{"formula": "B₂NAs", "sg": "P4̄m2", "case": "+2% isotropic strain within the (001) plane", "xc": "DFT-r2SCAN", "lattice constant a [Å]": 3.051, "lattice constant c [Å]": 4.241, "density [g/cm³]": 4.650, "mean distance to the nearest neighbour [Å]": 1.806, "shortest distance from As to its first shell of neighbours [Å]": 1.987, "longest distance from As to its first shell of neighbours [Å]": 1.987}
{"formula": "TiAgAl₂", "sg": "P4/mmm", "xc": "DFT-PBEsol", "density [g/cm³]": 5.495, "mean distance to the nearest neighbour [Å]": 2.792, "lattice constant a [Å]": 2.870, "lattice constant c [Å]": 7.692, "mean distance from the Ag site to its 12 nearest neighbours [Å]": 2.825}